{"compound": "GaAs", "space_group": "F-43m", "system": "under a constant hydrostatic pressure of 4 GPa, in tension along [111], other stresses relaxed, stress and strain counted from the hydrostatic state", "method": "r2SCAN meta-GGA", "shortest Ga-As distance (among the unstrained crystal's neighbours, at the highest stress) [Å]": 2.44, "longest Ga-As distance (among the unstrained crystal's neighbours, at the highest stress) [Å]": 2.80}